According to LAK on r2SCAN geometries, an O atom (neighbours In at 2.12 Å (which has 5 O), In at 2.13 Å (5 O), In at 2.23 Å (6 O), In at 2.62 Å (6 O); 3.22 Å from the defect) at an O vacancy (charge +1; the missing O was bonded to 4 In; nearest metals In at 2.2 Å, In at 2.2 Å, In at 2.3 Å, In at 2.7 Å and In at 3.8 Å) in In-Ga-Zn oxide (amorphous, 4:1:1 metal atomic ratio) (remark: not checked against measurements; a learned potential made the glass; it may ionize in a larger cell; this form is never the stable one in HSE06) has an isotropic ¹⁷O hyperfine coupling of -51.5 MHz, a principal ¹⁷O hyperfine value (smallest in size) of -44.3 MHz, a principal ¹⁷O hyperfine value (middle in size) of -44.5 MHz and a principal ¹⁷O hyperfine value (largest in size) of -65.6 MHz.